Simulation summary

| formula | space group | case | functional | remark | energy of substitution [eV] |
|---|---|---|---|---|---|
| ordered Al1.5Ga0.5O3 | Cm, monoclinic | Zn substituting for Ga, 1 of 4 replaced | DFT (r2SCAN) | doubtful: it includes the strain energy of another functional's geometry | 3.4 |
| ordered Sn0.5Si0.5C | P3m1, trigonal | Sb substituting for Si (site 1 of 2), 1 of 8 replaced | DFT (PBEsol) | doubtful | 2.9 |